We ran PBEsol+DMFT on Al_Sn (site 1 of 2) in trigonal Zr2TiSn2Se10 in #156 (1-in-6 replacement) and found that its max. long-lived d moment (PM state) is 0.047 Bohr magnetons and its largest instantaneous d-electron local moment is 1.447 Bohr magnetons. When the (010) surface of VW2Si6 in Immm (11.7 Å film) is calculated with r²SCAN+rVV10, the calculated energy gap is 0.00 eV. We ran DFT-HSE06 on tetragonal AgLi2AsTe4 in #121 and found that its calculated energy gap is 0.77 eV. When orthorhombic Al2GeO5 in #63 is calculated with WC (remark: doubtful: it includes the strain energy of another functional's geometry), the heat of formation is -2.49 eV/atom. We ran rVV10 on S substituting for I (site 2 of 3) in Ti2BrI5 in Amm2 (1 in 20) and found that its energy of substitution is -0.23 eV. When the cubic AuZnGe (110) surface in #216 (d_slab = 6.4 Å) is calculated with SevenNet-l3i5 (machine-learned potential), the specific surface energy is 0.54 J m-2. When a (111) film of YbTl3 (about 8 Å thick, with Pb for the outermost Tl) is calculated with MVS (remark: doubtful), the work function φ is 3.88 eV. When the monoclinic PbSn4Se5 (100) surface in #12 (d_slab = 6.1 Å) is calculated with SG4 (remark: doubtful: it includes the strain energy of another functional's geometry), the specific surface energy is 0.43 J m-2. We ran DFT-r2SCAN on the tetragonal MnCoSn4 (100) surface in #97 (d_slab = 12.9 Å) and found that its magnetization M is 0.74 μ_B/atom. We ran DFT-r2SCAN on Al_Si (site 4 of 9) in monoclinic ordered Ge2.5Si4.5C in #6 (1-in-18 replacement) and found that its energy of substitution is 0.81 eV. When hexagonal Sr2ZnHg2Al in #187 is calculated with DFT-PBEsol, the volume per atom is 26.4 Å3/atom. We ran DFT-PBEsol on monoclinic Fe5Mn2Ni5 in #12 (remark: doubtful) and found that its heat of formation is 0.01 eV/atom. We ran MS-B86bl on the trigonal YIr2O6 (11-20) surface in #162 (d_slab = 7.8 Å) (remark: not the ground state; doubtful: the cells may differ in a second way, such as a distortion that only some of them made, so their differences needn't come from the stated change) and found that its magnetization M is 0.11 μ_B/atom. We ran DFT-r2SCAN on the orthorhombic HfTi2N (100) surface in #65 (d_slab = 9.1 Å) and found that its work function φ is 4.29 eV. When As_S in a sheet of SnSSe (1-in-12 replacement) is calculated with DFT-PBEsol, the net spin magnetization integrated over the cell is 1 Bohr magnetons and the highest spin moment of any atom is 0.263 Bohr magnetons. When Ba2Cu3AgO4 in C2/m is calculated with DFT-HSE06, the calculated energy gap is 2.95 eV.